formula & symmetry & case & theory & density of states within about 0.4 eV of the Fermi level [states/eV per atom] \\
\hline
Ti₂Ni & #227 & titanium-site tungsten (6-fold site), 1 in 16 & HSE & 0.630 \\
Ca₃Mg₃In₂ & #189 & - & HSE & 0.467 \\
Ti4CuGaN2 & P-6m2 & - & LDA & 0.599 \\
Y₈GaAl₂ & #2 & neutral interstitial yttrium, 33-atom cell & GGA-PBEsol & 1.028 \\